{"formula": "a-Ga-Zn-O (cation ratio Ga:Zn = 2:1)", "case": "O atom (of a hydroxyl; neighbours Ga at 1.85 Å (which has 4 O), Ga at 1.87 Å (4 O); H at 1.053 Å; 1.05 Å from the defect) at interstitial H (charge +1; as a hydroxyl; nearest metals Ga at 2.2 Å, Ga at 2.4 Å, Ga at 2.6 Å, Ga at 3.1 Å and Zn at 3.3 Å)", "xc": "r2SCAN meta-GGA", "remark": "not checked against measurements; a learned potential made the glass; without the cell's charged background, about 0.2 eV higher per unit of positive charge; with the core hole its sign may differ", "initial-state O 1s core-level binding energy shift relative to the O average in the defect-free film [eV]": 0.56, "initial-state oxygen 1s core-electron binding energy minus that of the same atom without the defect [eV]": 1.23}
{"formula": "hydroxylated m-HfO2(001) with 7.6 bridging OH/nm²", "case": "band of the antisymmetric Hf-O stretch of OH bonded to two Hf (3 modes per cell) at the reacting site after the step O-H* + HfCl4 → O-HfCl3* + HCl, simulation cell of 1.1 nm²", "xc": "rev-vdW-DF2", "remark": "the product may have lower forms", "average length of the stretching bonds [Å]": 2.127}
{"formula": "dissociation of SiCl4* into SiCl3* and Cl* on the Si-terminated Mo3Si(110) surface precovered with 8.9 Si atoms/nm²", "case": "A = 1.35 nm²", "xc": "harmonic transition-state theory on optB88-vdW//rev-vdW-DF2", "remark": "the same calculation in rev-vdW-DF2 missed its lab check on clean surfaces' barriers; may be too fast, as any rise to the separated fragments isn't counted", "log10 k_fwd (s⁻¹) at 200 °C": 0.5, "log10 k_fwd (s⁻¹) at 300 °C": 2.6, "log10 k_fwd (s⁻¹) at 400 °C": 4.0, "log₁₀ of the surface reaction probability per collision from the gas phase at 300 °C": -8.1}
{"formula": "amorphous In2O3", "case": "In atom (bonded to 5 O; 2.83 Å from the defect) at interstitial H (charge +1; as a hydroxyl; nearest metals In at 2.4 Å, In at 2.7 Å, In at 2.7 Å, In at 2.8 Å and In at 2.8 Å)", "xc": "HSE06 on r²SCAN geometries", "remark": "such values missed their lab check, which had only other elements; a learned potential made the glass", "¹¹⁵In C_Q [MHz]": 169}
{"formula": "amorphous In-Ga-Zn-O (In:Ga:Zn = 2:3:1)", "case": "In atom (with a share of the trapped electrons; neighbours O at 2.15, 2.20, 2.33 and 2.57 Å; nearest metal In at 2.88 Å; 3.06 Å from the defect) at interstitial H (charge -1; as a hydroxyl; nearest metals Ga at 2.4 Å, Ga at 2.8 Å, Zn at 2.8 Å, In at 2.9 Å and In at 3.1 Å)", "xc": "LAK on r²SCAN geometries", "remark": "such values missed their lab check, which had only other elements; a learned potential made the glass; it may ionize in a larger cell; metals trap two of the electrons, and in HSE06 such forms are almost never as stable as charge +1; includes a lasting rearrangement of the glass", "¹¹⁵In C_Q [MHz]": 197, "asymmetry parameter η of the electric field gradient tensor": 0.83}
{"formula": "a 4-atom Pd cluster on W(110), with half a layer of O in threefold hollows (2×1)", "case": "lowest heaped or upright form", "xc": "r²SCAN+rVV10", "min. d(Pd–Pd), intracluster [Å]": 2.52, "closest contact with a surface O atom [Å]": 2.10, "overall charge state of the cluster from Bader charge analysis [e]": -0.40, "Hirshfeld net spin population N↑ − N↓ of the cluster [μ_B]": 0.0, "E_adh (vs. isolated cluster at its as-adsorbed geometry, positive if bound) [eV]": 7.10}
{"formula": "amorphous In-Ga-Zn oxide (In:Ga:Zn = 4:1:1)", "case": "In atom (bonded to 6 O; 3.82 Å from the defect) at an O vacancy (charge +2; the missing O was bonded to 2 In, 1 Ga and 1 Zn; nearest metals Zn at 2.2 Å, Ga at 2.3 Å, In at 2.5 Å, In at 2.5 Å and Ga at 3.2 Å)", "xc": "r2SCAN meta-GGA", "remark": "not checked against measurements; a learned potential made the glass; includes a lasting rearrangement of the glass; without the cell's charged background, about 0.2 eV higher per unit of positive charge; with the core hole its sign may differ", "initial-state In 1s core-level binding energy shift relative to the In average in the defect-free film [eV]": 0.50, "initial-state indium 1s core-electron binding energy minus that of the same atom without the defect [eV]": -0.01}
{"formula": "a-HfSiO4", "case": "reaction Si-O + HBr → Si-Br + H-O of one molecule with one Si-O bond, breaking one 1.6 Å bond picked so that both TS and product lie low in energy, where the target Si has 4 bonds to O and the outgoing O has 2 to Si meeting at 130°", "xc": "rev-vdW-DF2 on r²SCAN+rVV10 geometries", "remark": "not checked against measurements; a learned potential made the glass; other bonds change too; the search is unsure in glasses with a metal", "reactant complex energy with respect to the isolated molecule and the empty glass [eV]": 0.41}
{"formula": "InGaZnO4 quenched into the amorphous state at 3 K ps⁻¹", "case": "O atom (bonded to 1 In, 1 Ga and 1 Zn; 2.36 Å from the defect) at interstitial H (charge -1; as H on metal; nearest metals Zn at 1.6 Å, Ga at 1.7 Å, Zn at 3.0 Å, Ga at 3.2 Å and In at 3.3 Å)", "xc": "r2SCAN meta-GGA", "remark": "such values missed their lab check; a learned potential made the glass; usually not the lowest form at this charge", "C_Q (e²qQ/h) of ¹⁷O [MHz]": 3.72, "asymmetry parameter η of the electric field gradient tensor": 0.76}
{"formula": "gaseous WHCl5", "case": "name: pentachlorohydridotungsten", "xc": "binary-encounter-Bethe (BEB) theory on G0W0 levels//ωB97X-D3(BJ)", "remark": "not checked against measurements", "peak total electron-impact ionisation cross-section [Å²]": 22.5, "electron energy at the peak of the ionisation cross section [eV]": 68}
{"formula": "hydroxylated hexagonal La2O3(0001) with a surface OH concentration of 10.0 × 10¹⁴ cm⁻²", "case": "surface O atom (bonded to H and 2 La, and to In of the adsorbate; donating an H bond to O; 0.2 Å above the adsorbate-free surface's top heavy atom) beside the adsorbed product of the step O-H* + InMe3 → O-InMe2* + CH4, adsorbate coverage of 0.83 per nm²", "xc": "r²SCAN+rVV10", "remark": "one of several forms of this termination; the surface is metastable, as it has a lower form; the product may have lower forms", "bonded O–H distance [Å]": 0.98, "shortest O–La bond [Å]": 2.56, "largest bonded O–La distance [Å]": 2.75, "distance from surface O to the bonded In atom of the adsorbate [Å]": 2.16, "H···acceptor distance of the hydrogen bond donated to O [Å]": 1.77}
{"formula": "[Ru(C3H4N2)(H2O)5]^2+ + C3H4N2 <=> [Ru(C3H4N2)2(H2O)4]^2+ + H2O (aqueous)", "case": "ligand, in any protonation state: pyrazole", "xc": "LC-ωPBE-D3(BJ)/SMD//B3LYP-D4 with no outer waters", "remark": "the same calculation in ωB97M-V/SMD missed its lab check; the method's mean absolute error on like measurements is 10.4 log units", "log10 of the stability constant at 25 °C": 8.7}
{"formula": "bare Al(111)", "case": "ordered monolayer of the thiol C4H10S (R-SH → RS* + ½ H2, R = butyl), 4.15 molecules per nm², 2 per cell", "xc": "BEEF-vdW on rev-vdW-DF2 geometries", "remark": "not checked against measurements", "work function of the surface without the monolayer [eV]": 4.27}
{"formula": "a free-standing (011) film of 8 cation layers cut from polar orthorhombic (Pca21) ZrO2", "case": "polar axis c, with 1 × (3 O replaced by 2 N) on each face per 38 Å² cell", "xc": "r²SCAN+rVV10", "remark": "not checked against measurements", "percent change in the distance between cation planes 7 and 8 with respect to the bulk (counting from the positively polarized surface) [%]": -8.5}
{"formula": "Mo interstitial in a-Na2Si2O5", "case": "q = +1, E_F = E_g/2 above the VBM, average of the lowest-energy sites of all cells", "xc": "r²SCAN+rVV10 on r²SCAN geometries", "remark": "not checked against measurements; a learned potential made the glass", "formation energy in the Mo-rich limit (bulk Mo reference) [eV]": 2.72, "solution energy referenced to the isolated Mo atom [eV]": -3.27}
{"formula": "α-cristobalite SiO2(101) with 4.9 single silanols per nm²", "case": "band of the antisymmetric Si-O stretch of O bonded to Mg and two Si (one mode per cell) at the reacting site after the step Mg-O-H* + HfCl4 → Mg-O-HfCl3* + HCl (earlier: MgCp2 binds at O-H and loses Cp as CpH, then H2O replaces the grafted group's Cp with OH, releasing CpH), 1.6 nm² cell", "xc": "DFT (PBEsol)", "remark": "not checked against measurements; the product may have lower forms; rough, from few k-points", "IR intensity per cell summed over both in-plane directions [km/mol]": 650}
{"formula": "a-WO3", "case": "reaction W-O + HF → W-F + H-O of one molecule with one W-O bond, at one 1.71 Å bond picked for a low transition state, with the attacked W bonded to 5 O, and the leaving O to 1 W", "xc": "r²SCAN+rVV10", "remark": "a learned potential made the glass; other bonds change too; its cells are open ones, with large voids; the attacked bond doesn't fully break", "zero-point vibrational energy correction to the reaction energy (isolated molecule and bare glass as reactants) [eV]": 0.08}
{"formula": "In dangling bond (back-bonded to two P and one O) near the HfO2/In-terminated InP(001) interface", "case": "0.9 Å into the InP from interface 2, the lower cation-terminated (001) face of InP against HfO2, total charge +1, reaction: In-H → bare In + H in a nearby bond", "xc": "HISS + transition-state theory with a kT/h prefactor", "remark": "one path at one site in one model; an end point may not be fully relaxed; more than one step, with one saddle converged; the products have a lower arrangement; not checked against measurements", "log10 k_r (s⁻¹, ZPE-corrected, T = 125 °C)": 6.4, "log10 k_r (s⁻¹, ZPE-corrected, T = 400 °C)": 9.3}
{"formula": "amorphous Al2O3 with surface OH, after rearrangement", "case": "recoil ejection of Al from the surface, primary knock-on atom Al, 3.04 Å deeper than the outermost atom, 4 Al–O bonds to the slab, directed along the normal toward vacuum, 1.11 nm² cell, 0 K", "xc": "RPBE on r²SCAN geometries", "remark": "not checked against measurements; a learned potential made the glass", "energy to remove a neutral Al atom to infinity without relaxation [eV]": 15.19}
{"formula": "few-layer WS2 (N = 6) with AbA BcB AbA CaC BcB CaC stacking", "case": "registry given bottom first, anions in caps", "xc": "HSE06-D3(BJ) on r²SCAN+rVV10 geometries", "remark": "not checked against measurements", "potential step (top vacuum minus bottom vacuum) [mV]": 52.1, "P_2D (out of plane, positive upward) [pC/m]": 0.461}
{"formula": "F-passivated 2×1 Si(100) surface with each dimer atom capped by a single F", "case": "one impact of a neutral 25 eV Kr atom, 0° incidence, line of flight 1.31 Å from Si located 2.5 Å under the top and 0.63 Å from Si located 3.9 Å under the top, surface temperature 0 K, at the frame of greatest force on the projectile", "xc": "RPBE on r²SCAN geometries", "remark": "not checked against measurements; one trajectory, not a mean", "potential energy referenced to the undisturbed surface and a distant projectile [eV]": 10.82}
{"formula": "a-In-Ga-O (cation ratio In:Ga = 1:2)", "case": "O atom (bonded to 3 Ga; 2.77 Å from the defect) at interstitial H (charge -1; as H on metal; nearest metals Ga at 1.6 Å, In at 2.5 Å, Ga at 2.7 Å, Ga at 2.8 Å and In at 3.5 Å)", "xc": "r2SCAN meta-GGA", "remark": "not checked against measurements; a learned potential made the glass; usually not the lowest form at this charge; includes a lasting rearrangement of the glass; without the cell's charged background, about 0.2 eV higher per unit of positive charge; with the core hole its sign may differ", "initial-state O 1s core-level binding energy shift relative to the O average in the defect-free film [eV]": -0.01, "initial-state oxygen 1s core-electron binding energy minus that of the same atom without the defect [eV]": -0.05}
{"formula": "beta-Si3N4 (0001) (clean surface)", "case": "Si atom (in Cl3Si; bonded to 3 Cl, and to Si of the surface) of the adsorbed product of the step SiCl3* → SiCl2* + Cl* (earlier: Si2Cl6 dissociates at its bond to SiCl3; SiCl3 = trichlorosilyl), adsorbate coverage of 0.67 per nm²", "xc": "r²SCAN on r²SCAN+rVV10 geometries", "remark": "the surface is metastable, as it has a lower form; the product may have lower forms", "ground-state partial charge on Si from Bader analysis [e]": 2.12, "final-state Bader charge of Si, including the core-hole charge [e]": 1.34, "extra electrons in the adsorbate's Bader volumes with the core hole relative to the ground state (overestimate of charge transfer)": 0.75}
{"formula": "process Si(NH2)3(NHSiH3) + H2O2 → NH3 + Si(NH2)2(OOH)(NHSiH3) in the aqueous phase", "case": "purely implicit solvation in pure water, undissociated molecules at 1 M", "xc": "DLPNO-CCSD(T)/CBS//B3LYP-D4 plus ωB97M-V/SMD solvation", "remark": "checked against only a few measurements", "reaction free energy at 25 °C [kJ mol⁻¹]": -35.7}
{"formula": "a-In-Zn-O (cation ratio In:Zn = 5:1)", "case": "O atom (bonded to 4 In; 3.05 Å from the defect) at interstitial H (charge +1; as a hydroxyl; nearest metals In at 2.7 Å, Zn at 2.7 Å, In at 2.8 Å, In at 2.9 Å and In at 3.2 Å)", "xc": "r2SCAN meta-GGA", "remark": "such values missed their lab check; a learned potential made the glass; includes a lasting rearrangement of the glass", "C_Q (e²qQ/h) of ¹⁷O [MHz]": 2.99, "asymmetry parameter η of the electric field gradient tensor": 0.26}
{"formula": "C2H4 on a Ge(100)-(2×1) slab whose dimers each hold one OH and one H, with all OH on the same side of the row", "case": "coverage 0.78 per nm², reacted: 2 of its C on 1 Ge, inserted into a surface bond, and in the surface 1 Ge-Ge bond opened", "xc": "RPBE-D3//r²SCAN+rVV10", "remark": "not checked against measurements; other products may be lower", "reactive adsorption energy E_ads vs. gas-phase adsorbate (more negative = stronger binding) [eV]": -0.74}
{"formula": "cristobalite-like GeSe2", "sg": "I-42d", "case": "Mn_i", "xc": "DD-RSH-CAM", "remark": "a lower state may be missing; less sure for a partly filled d or f shell; this method missed its lab check", "transition level ε(2+/0) measured from the VBM [eV]": 1.70, "transition level ε(2+/0) measured down from the CBM [eV]": 1.15, "transition level ε(0/2-) measured from the VBM [eV]": 2.35, "transition level ε(0/2-) measured down from the CBM [eV]": 0.50}
{"formula": "t-Hf0.5Zr0.5O2:Ba (P42/nmc) with 3.12% Ba on the cation sublattice and 1.56% charge-compensating V_O on the O sublattice", "case": "Zr16Hf15BaO63 SQS supercell, one configuration, matched to the polar phase's (111) plane at -2% biaxial strain, own lowest-energy orientation", "xc": "r²SCAN+rVV10", "remark": "this method missed its lab check; the tetragonal cell is distorted, and is tetragonal only on average", "total energy difference with respect to the Pca2_1 ferroelectric film [meV per formula unit]": 17.4}
{"formula": "amorphous In-Ga-Zn-O (In:Ga:Zn = 1:2:1)", "case": "O atom (bonded to 2 Ga and 2 Zn; 3.38 Å from the defect) at interstitial H (charge +1; as a hydroxyl; nearest metals Ga at 2.4 Å, Ga at 2.8 Å, Ga at 2.8 Å, Zn at 2.8 Å and Ga at 2.9 Å)", "xc": "r2SCAN meta-GGA", "remark": "not checked against measurements; a learned potential made the glass; includes a lasting rearrangement of the glass; without the cell's charged background, about 0.2 eV higher per unit of positive charge; with the core hole its sign may differ", "initial-state O 1s core-level binding energy shift relative to the O average in the defect-free film [eV]": 0.15, "initial-state oxygen 1s core-electron binding energy minus that of the same atom without the defect [eV]": 0.34}
{"formula": "Si on C's site near the interface of SiO2 on 4H-SiC(1-100)", "case": "0.7 Å into the 4H-SiC from interface 1, at a site bonded to 4 Si", "xc": "HSE06 hybrid DFT", "remark": "one site in one model", "net spin magnetic moment in charge state +3 [μ_B]": 1, "minimum bond length at the Si atom (Si–O bond), charge state +3 [Å]": 1.609, "intrinsic atomic orbital charge, Si atom, q = +3 [e]": 1.05, "Hirshfeld spin population of the most spin-polarized atom, Si, charge state +3 [μ_B]": 0.21}
{"formula": "AuAl2", "sg": "Fm-3m", "case": "Ni_Au, element-rich limits at μ_i = μ_i(pure element) or where a vacancy formation energy reaches zero, other compounds neglected", "xc": "r2SCAN meta-GGA", "remark": "not checked against measurements", "heat of solution of bulk nickel at the Au-rich limit [eV]": 0.04, "heat of solution of bulk nickel at the Al-rich limit [eV]": -1.41}
{"formula": "gas-phase ligand-exchange reaction TaH3F2 + AlH3 → TaH4F + AlH2F", "xc": "collision-limit rate theory on CCSD(T)//ωB97X-D3(BJ)", "remark": "not checked against measurements; no saddle was found, and the real rate may be far lower; the pair may be trapped as a complex", "upper limit to log₁₀ k at 100 °C (high-pressure limit, k in cm³ molecule⁻¹ s⁻¹)": -14.3, "upper limit to log₁₀ k at 200 °C (high-pressure limit, k in cm³ molecule⁻¹ s⁻¹)": -12.9, "upper limit to log₁₀ k at 300 °C (high-pressure limit, k in cm³ molecule⁻¹ s⁻¹)": -12.0, "upper limit to log₁₀ k at 400 °C (high-pressure limit, k in cm³ molecule⁻¹ s⁻¹)": -11.4}